Calculated properties

formula, symmetry, case, theory, remark, ⁹⁵Mo Fermi-contact hyperfine constant [MHz], molybdenum-95 axial hyperfine coupling b (A∥ = a + 2b) [MHz]
4H-SiC, P63mc, "Mo on Si's site, 4H polytype, charge -1, spin 3/2, on the quasi-cubic site of Si, about Cs symmetry, nucleus: Mo with 4 C at 2.05 to 2.09 Å, part of the defect and with the most spin", HSE, "transition-metal guests' couplings missed their lab check; the orbital term is left out, and may be large", 43.5, -7.32